Computed values

PBEsol predicts that a (010) slab of monoclinic TaNbNi2Al4 [Cm] (film 9.4 angstroms in thickness) has a work function of 4.32 eV.